DFT results

Within HSE06 + one-dimensional multiphonon theory, Mn_Si in 4H-carborundum (on the hexagonal site of Si, net spin 2 μB at charge +1 and 3 μB at charge 0) (remark: from an extrapolated curve; other routes probably dominate; such values missed their lab check badly, and real capture can be far faster) is found to have a direct multiphonon electron capture cross-section at 300 K, charge state +1 of 5.5e-23 cm², a direct multiphonon electron capture cross-section at 150 K, charge state +1 of 4.2e-23 cm², a direct multiphonon electron capture cross-section at 450 K, charge state +1 of 1.7e-22 cm², an electron trapping coefficient at 300 K via direct multiphonon emission, trap charge state +1 prior to capture of 1.1e-15 cm³/s and an activation energy of the electron capture cross-section near 300 K, charge state +1 of 0.05 eV. Within HSE06 + one-dimensional multiphonon theory, Ru_i in monoclinic hafnium(IV) oxide (space group P2_1/c) (net spin 0 μB at charge 0 and 1 μB at charge -1, in a metastable form at charge -1) (remark: one charge is never the lowest (negative U); from an extrapolated curve; near or past the s-wave limit, so it only shows fast capture; such values missed their lab check badly, and real capture can be far faster) is found to have a direct multiphonon electron capture cross-section at 300 K, charge state 0 of 3.4e-14 cm², a direct multiphonon electron capture cross-section at 150 K, charge state 0 of 4.9e-14 cm², a direct multiphonon electron capture cross-section at 450 K, charge state 0 of 2.8e-14 cm², an electron trapping coefficient at 300 K via direct multiphonon emission, trap charge state 0 prior to capture of 3.2e-07 cm³/s and an activation energy of the electron capture cross-section near 300 K, charge state 0 of -0.01 eV. V_Ga in indium gallium zinc oxide (InGaZnO4) (space group P2/m) (with its cations ordered, net spin 1 μB at charge 0 and 0 μB at charge -1) was studied in HSE06 + one-dimensional multiphonon theory (remark: one charge is never the lowest (negative U); the same atoms are lower as another defect; the carrier changes its orbital on the way; such values missed their lab check badly, and real capture can be far faster), where its direct multiphonon electron capture cross-section at 300 K, charge state 0 equals 2.6e-17 cm², its direct multiphonon electron capture cross-section at 150 K, charge state 0 equals 2.3e-17 cm², its direct multiphonon electron capture cross-section at 450 K, charge state 0 equals 2.5e-17 cm², its electron trapping coefficient at 300 K via direct multiphonon emission, trap charge state 0 prior to capture equals 6e-10 cm³/s and its activation energy of the electron capture cross-section near 300 K, charge state 0 equals 0.00 eV. The (Al_Si + Au_Si) complex in c-elemental silicon (net spin 1 μB at charge -1 and 0 μB at charge -2) was studied in HISS + one-dimensional multiphonon theory with HSE06 coupling (remark: such values missed their lab check badly, and real capture can be far faster), where its direct multiphonon electron capture cross-section at 300 K, charge state -1 equals 3.9e-17 cm². Os_C in diamond (carbon) (net spin 0 μB at charge 0 and 1 μB at charge -1) was studied in HISS + one-dimensional multiphonon theory with HSE06 coupling (remark: from an extrapolated curve; such values missed their lab check badly, and real capture can be far faster), where its direct multiphonon electron capture cross-section at 300 K, charge state 0 equals 4.8e-15 cm². Within r2SCAN + one-dimensional multiphonon theory with HSE06 coupling, Ca_Al in α-aluminum(III) oxide (net spin 3 μB at charge +2 and 2 μB at charge +1) (remark: the spin is unsure; one charge would lose its carrier to a band; such values missed their lab check badly, and real capture can be far faster) is found to have a hole capture cross-section σp at 300 K via direct multiphonon emission, defect charge q = +1 before capture of 3.4e-24 cm². Sb_N in beta-trisilicon tetranitride (space group P6_3/m) (on the N site with 3 Si neighbours at a mean 1.74 Å, net spin 0 μB at charge 0 and 1 μB at charge -1) was studied in DD-r2SCAN + one-dimensional multiphonon theory with HSE06 coupling (remark: it has rearranged away from the named sites; one charge is never the lowest (negative U); the carrier changes its orbital on the way; from an extrapolated curve; near or past the s-wave limit, so it only shows fast capture; such values missed their lab check badly, and real capture can be far faster), where its direct multiphonon electron capture cross-section at 300 K, charge state 0 equals 6.8e-14 cm². The (Li_Ga + H_i) complex in hexagonal gallium mononitride (net spin 1 μB at charge 0 and 0 μB at charge -1) was studied in DD-r2SCAN + one-dimensional multiphonon theory with HSE06 coupling (remark: from an extrapolated curve; near or past the s-wave limit, so it only shows fast capture; such values missed their lab check badly, and real capture can be far faster), where its hole capture cross-section σp at 300 K via direct multiphonon emission, defect charge q = -1 before capture equals 5.3e-13 cm². A vacancy of In in bixbyite In2O3 (space group Ia-3) (on the In site with 6 O neighbours at a mean 2.18 Å, net spin 1 μB at charge -2 and 0 μB at charge -3, in a metastable form at charge -2) was studied in r2SCAN + one-dimensional multiphonon theory with HSE06 coupling (remark: one charge is never the lowest (negative U); the host also self-traps holes; from an extrapolated curve; other routes probably dominate; such values missed their lab check badly, and real capture can be far faster), where its hole capture cross-section σp at 300 K via direct multiphonon emission, defect charge q = -3 before capture equals 4.6e-17 cm². Mn_Ge in diamond-cubic germanium (space group Fd-3m) (net spin 4 μB at charge -1 and 5 μB at charge -2) was studied in DD-r2SCAN + one-dimensional multiphonon theory with HSE06 coupling (remark: other routes probably dominate; such values missed their lab check badly, and real capture can be far faster), where its direct multiphonon electron capture cross-section at 300 K, charge state -1 equals 6.8e-21 cm². Within HISS + one-dimensional multiphonon theory with HSE06 coupling, a vacancy of Si in HfSiO4 (space group I41/amd) (net spin 1 μB at charge -3 and 0 μB at charge -4, in a metastable form at charge -3) (remark: one charge is never the lowest (negative U); an unsure charge correction; the carrier changes its orbital on the way; from an extrapolated curve; other routes probably dominate; such values missed their lab check badly, and real capture can be far faster) is found to have a hole capture cross-section σp at 300 K via direct multiphonon emission, defect charge q = -4 before capture of 1.6e-19 cm². Within HSE06 + one-dimensional multiphonon theory, Rh on Zr's site in monoclinic ZrO2 (space group P21/c) (net spin 0 μB at charge -1 and 1 μB at charge -2) (remark: one charge is never the lowest (negative U); such values missed their lab check badly, and real capture can be far faster) is found to have a direct multiphonon electron capture cross-section at 300 K, charge state -1 of 6.6e-17 cm², a direct multiphonon electron capture cross-section at 150 K, charge state -1 of 1.9e-17 cm², a direct multiphonon electron capture cross-section at 450 K, charge state -1 of 1e-16 cm², an electron trapping coefficient at 300 K via direct multiphonon emission, trap charge state -1 prior to capture of 4.4e-10 cm³/s and an activation energy of the electron capture cross-section near 300 K, charge state -1 of 0.04 eV. Within DD-r2SCAN + one-dimensional multiphonon theory with HSE06 coupling, interstitial C in beta-Ga2O3 (space group C2/m) (net spin 1 μB at charge +3 and 0 μB at charge +2, in a metastable form at charge +3) (remark: one charge is never the lowest (negative U); one vibration describes it poorly; the host also self-traps holes; the repulsion is overstated; such values missed their lab check badly, and real capture can be far faster) is found to have a hole capture cross-section σp at 300 K via direct multiphonon emission, defect charge q = +2 before capture of 1e-23 cm². Within DD-r2SCAN + one-dimensional multiphonon theory with HSE06 coupling, the (B_Si + H_i) complex in α-quartz silicon(IV) oxide (net spin 1 μB at charge +1 and 0 μB at charge 0) (remark: one vibration describes it poorly; the carrier changes its orbital on the way; from an extrapolated curve; near or past the s-wave limit, so it only shows fast capture; such values missed their lab check badly, and real capture can be far faster) is found to have a hole capture cross-section σp at 300 K via direct multiphonon emission, defect charge q = 0 before capture of 3.1e-14 cm².